Computed values

Task: estimate the rigid-ion Morse (force field) result for BaSrZr2O6 (P4/mmm) (-1% biaxial strain in the (001) plane).
Answer: volume per atom 14 Å3/atom

Q: What does PBEsol give for Al2PAs (Pmn2_1) (remark: doubtful)?
A: The mean electronic dielectric constant ε_∞ is 8.942 and the orientationally averaged refractive index in the long-wavelength limit is 2.990.